Computed values

BeHfSi (P63/mmc), (11-20) surface, 9.2 Å film | LAK | work function: 4.62 eV
Ba3CaSr4Cd8 (R3m) | HISS | computed band gap: 0.00 eV
In4ZrSc5 (110) (P4/mmm), 9.3 Å film | DFT (r2SCAN) | density of states within about 0.2 eV of the Fermi level: 0.769 states/eV per atom
Pd2La3Si2N3 (I4/mmm) | DFT (PBEsol) | elastic constant C33: 312.9 GPa | elastic constant C44: 68.41 GPa | Poisson's ratio (Hill average): 0.309 | longitudinal speed of sound in a polycrystal: 5.602 km/s | transverse speed of sound in a polycrystal: 2.942 km/s | elastic Debye temperature: 383.0 K